DFT results

1. BiO2 [P42/mnm], started as rutile: PBEsol formation enthalpy -1.0 eV atom⁻¹
2. PbSi3C4 [P3m1], uniaxial strain ∥ [11-20]: +0.75%: PBE strain averaged over the two transverse directions -0.118 %
3. CaPbF4 [R-3m], -1% biaxial strain in the (0001) plane: PBEsol strain energy 1.314 meV per atom, ⟨σ∥⟩ (tension positive) -1.094 GPa
4. Pt3HfSi4 [Pm], uniaxial strain ∥ [100]: +1.6%: PET-MAD-S 1.6 (machine-learned potential) volume 16 Å³ per atom
5. LuTaS2 [P-6m2]: TPSS (remark: doubtful: it includes the strain energy of another functional's geometry) formation enthalpy -1.0 eV atom⁻¹
6. PbZrO3 [Cmcm], +2.4% uniaxial strain along [100], other dimensions held: r2SCAN average nearest-neighbor distance 2.197 Å, shortest Pb–neighbor distance in the first coordination shell 2.468 Å, distance from lead to the furthest atom in its first coordination sphere 2.770 Å
7. TaPb2LaO6 [R3], R3 atomic arrangement with 64% mixed pairs: PBEsol theoretical band-gap energy 2.3 eV
8. Nb4TaC5 [R-3m], +3% biaxial strain parallel to (0001): PBE volume 12 Å³ per atom